With r2SCAN, we obtain for an O atom (bonded to 1 In and 3 Ga; 3.47 Å from the defect) at interstitial H (charge +1; as a hydroxyl; nearest metals Ga at 2.4 Å, In at 2.6 Å, In at 2.7 Å, Zn at 2.8 Å and In at 3.0 Å) in amorphous In-Ga-Zn oxide (In:Ga:Zn = 3:1:1) (remark: such values missed their lab check; a learned potential made the glass) a quadrupole coupling C_Q of ¹⁷O of -2.85 MHz and a field-gradient asymmetry η of 0.67.
Calculations on an O atom (bonded to 4 In; 3.64 Å from the defect) at interstitial H (charge -1; as a hydroxyl; nearest metals In at 2.4 Å, In at 2.5 Å, In at 2.7 Å, In at 2.9 Å and In at 2.9 Å) in amorphous In₂O₃ with r2SCAN (remark: such values missed their lab check; a learned potential made the glass; it may ionize in a larger cell; metals trap two of the electrons, and in HSE06 such forms are almost never as stable as charge +1; includes a lasting rearrangement of the glass) yield a quadrupole coupling C_Q of ¹⁷O of 1.40 MHz and a field-gradient asymmetry η of 0.53.
Calculations on an O atom (bonded to 1 In and 3 Zn; 2.84 Å from the defect) at interstitial H (charge -1; as a hydroxyl; nearest metals In at 2.4 Å, In at 2.7 Å, In at 2.7 Å, In at 2.8 Å and Zn at 2.8 Å) in amorphous In-Zn oxide (In:Zn = 2:1) with HSE06 on r2SCAN geometries (remark: such values missed their lab check; a learned potential made the glass; the structure isn't a minimum in HSE06; it may ionize in a larger cell; metals trap two of the electrons, and in HSE06 such forms are almost never as stable as charge +1) yield a quadrupole coupling C_Q of ¹⁷O of -2.02 MHz.
Calculations on an O atom (of a hydroxyl; neighbours In at 2.09 Å (which has 6 O), In at 2.19 Å (5 O); H at 0.976 Å; 0.98 Å from the defect) at interstitial H (charge +1; as a hydroxyl; nearest metals Zn at 2.5 Å, In at 2.6 Å, In at 2.6 Å, In at 3.3 Å and Zn at 3.4 Å) in a-In–Ga–Zn–O with cation ratio In:Ga:Zn = 4:1:1 with HSE06 on r2SCAN geometries (remark: such values missed their lab check; a learned potential made the glass; the sign means little, as η is near 1) yield a quadrupole coupling C_Q of ¹⁷O of 6.55 MHz and a field-gradient asymmetry η of 0.98.
Calculations on an O atom (bonded to 2 In and 1 Ga; 2.63 Å from the defect) at an O vacancy (charge 0; the missing O was bonded to 1 In and 2 Ga; nearest metals Ga at 1.6 Å, In at 1.7 Å, Ga at 1.9 Å, Ga at 3.0 Å and Ga at 3.4 Å) in amorphous In-Ga oxide (In:Ga = 1:2) with r2SCAN (remark: such values missed their lab check; a learned potential made the glass) yield a quadrupole coupling C_Q of ¹⁷O of 5.58 MHz and a field-gradient asymmetry η of 0.66.
With r2SCAN, we obtain for an O atom (bonded to 1 In and 2 Ga; 2.08 Å from the defect) at an O vacancy (charge +2; the missing O was bonded to 2 In and 1 Ga; nearest metals Ga at 1.9 Å, In at 2.5 Å, In at 2.8 Å, In at 3.2 Å and In at 3.6 Å) in amorphous ternary oxide containing indium and gallium in a mole ratio of 2 to 1 (remark: such values missed their lab check; a learned potential made the glass; includes a lasting rearrangement of the glass) a quadrupole coupling C_Q of ¹⁷O of 5.76 MHz and a field-gradient asymmetry η of 0.51.
Calculations on an O atom (bonded to 1 In, 1 Ga and 2 Zn; 2.79 Å from the defect) at an O vacancy with one H 2.1 Å away (charge -1; as H on metal; the missing O was bonded to 1 In, 1 Ga and 1 Zn; the metals nearest to the vacant site are Zn at 1.5 Å, Ga at 1.6 Å, In at 2.4 Å, Ga at 3.1 Å and Zn at 3.3 Å) in a-In–Ga–Zn–O with cation ratio In:Ga:Zn = 1:3:2 with r2SCAN (remark: such values missed their lab check; a learned potential made the glass; the structure isn't a minimum in HSE06; metals trap two of the electrons, and in HSE06 such forms are almost never as stable as charge +1) yield a quadrupole coupling C_Q of ¹⁷O of 1.52 MHz and a field-gradient asymmetry η of 0.48.
With r2SCAN, we obtain for an O atom (bonded to 2 Ga and 1 Zn; 3.43 Å from the defect) at an O vacancy (charge +2; the missing O was bonded to 2 Ga and 1 Zn; nearest metals Zn at 2.6 Å, Ga at 2.9 Å, Ga at 3.0 Å, Zn at 3.1 Å and Zn at 3.2 Å) in amorphous In-Ga-Zn oxide (In:Ga:Zn = 1:1:2) (remark: such values missed their lab check; a learned potential made the glass; includes a lasting rearrangement of the glass) a quadrupole coupling C_Q of ¹⁷O of 6.31 MHz and a field-gradient asymmetry η of 0.73.